We ran r2SCAN+D3(BJ) on Mo1 S6 Ti1 W1 (space group P3m1) and found that its volume per atom is 18.2 Å³ per atom.
We ran DFT (LDA) on Co2 Ir1 Ti1 (space group P4/mmm) and found that its volume per atom is 11.8 Å³ per atom.
When dimanganese nitride (space group P6₃/mmc) (external pressure of 6 GPa) is calculated with PET-OMat-S (machine-learned potential), the volume per atom is 8.6 Å³ per atom.
We ran DFT-r2SCAN on Al1 Mo2 W1 (space group Ama2) and found that its volume per atom is 15.2 Å³ per atom.
We ran DFT-r2SCAN on Bi1 In1 S2 (space group C2/m) (external pressure of 8 GPa) and found that its volume per atom is 22.8 Å³ per atom.
When half-Heusler LiZnAs (space group F-43m) (at 3 GPa) is calculated with DFT-r2SCAN, the volume per atom is 16.4 Å³ per atom.
When As1 Bi1 Pb2 Sb2 Zn2 (space group P1) is calculated with DFT-HSE06, the volume per atom is 32.1 Å³ per atom.
When In1 Li2 Ru1 (space group F-43m) is calculated with rSCAN, the volume per atom is 15.4 Å³ per atom.
We ran DFT-PBEsol on Cl5 Na2 O1 W1 (space group I4mm) and found that its volume per atom is 24.8 Å³ per atom.
We ran DFT-PBEsol on Cs2RuClBr5 (space group I4mm) and found that its volume per atom is 31.9 Å³ per atom.
When Al1 Ga4 N1 Sb4 (space group R3m) is calculated with HISS, the volume per atom is 25.0 Å³ per atom.
When O4 Sn1 Zr1 (space group P2₁/c) is calculated with DFT-r2SCAN (remark: doubtful: two programs disagree under PBEsol), the volume per atom is 12.5 Å³ per atom.
When Ga4BAs5 (space group I-4m2) (-2% uniaxial strain along [100]) is calculated with r2SCAN+D4, the volume per atom is 20.3 Å³ per atom.
We ran r2SCAN+SOC on Ca1 Pt1 Te1 (space group I4₁md) and found that its volume per atom is 24.9 Å³ per atom.
We ran r2SCAN+rVV10 on L12 PtNi₃ (space group Pm-3m) (biaxially strained by +1% in the (001) plane) and found that its volume per atom is 11.9 Å³ per atom.
We ran r2SCAN+D3(BJ) on Bi1 S4 Sb3 Te2 (space group Cm) (-2% strain applied along the [010] axis) and found that its volume per atom is 27.3 Å³ per atom.
When Ag4 Al1 (space group Immm) (external pressure of 15 GPa) is calculated with DFT-r2SCAN, the volume per atom is 15.1 Å³ per atom.
When Br3 Cd1 Cl3 Rb1 Sb1 (space group P1) is calculated with DFT-r2SCAN, the volume per atom is 35.3 Å³ per atom.
When Cu1 Ge1 Zn2 (space group Pmm2) is calculated with DFT (LDA), the volume per atom is 14.1 Å³ per atom.
When Al2 Pt1 Ru2 Ti1 (space group Cmmm) is calculated with optB88-vdW, the volume per atom is 14.3 Å³ per atom.
We ran DFT-PBEsol on In1 Sn1 (space group P4/mmm) (external pressure of 4 GPa) and found that its volume per atom is 24.4 Å³ per atom.
When Ge1 Sb1 Si6 (space group R3) is calculated with PET-OMat-S (machine-learned potential), the volume per atom is 20.5 Å³ per atom.
When Al3 Rh1 (space group Cmcm) is calculated with DFT-PBEsol, the volume per atom is 14.4 Å³ per atom.
When C1 N1 Nb1 Ta1 (space group Pmm2) is calculated with DFT-PBEsol, the volume per atom is 10.9 Å³ per atom.
We ran PET-MAD-S 1.6+D3(BJ) (machine-learned potential) on Hf2SnS6 (space group P-3m1) (at 0.5 GPa) and found that its volume per atom is 22.2 Å³ per atom.
When RhPt2Al4 (space group R-3m) is calculated with vdW-DF2, the volume per atom is 16.8 Å³ per atom.
We ran DFT-PBEsol on Ca3 O4 Pt1 (space group I4/mmm) and found that its volume per atom is 13.4 Å³ per atom.
We ran LAK on C2 Ga1 Ti3 (space group P6₃/mmc) and found that its volume per atom is 12.8 Å³ per atom.
We ran vdW-DF-cx on HfNi2As2 (space group P-3m1) and found that its volume per atom is 16.0 Å³ per atom.
We ran Stillinger-Weber (force field) on ordered ZnSe₀.₈Te₀.₂ (space group I-4m2) and found that its volume per atom is 24.0 Å³ per atom.
We ran N12 on Al2 Ru1 (space group I4/mmm) (+1.5% strain applied along the [001] axis) and found that its volume per atom is 13.7 Å³ per atom.
When Mo3 Nb2 (space group R-3m) (external pressure of 4 GPa) is calculated with PET-OMAD-S (machine-learned potential), the volume per atom is 15.8 Å³ per atom.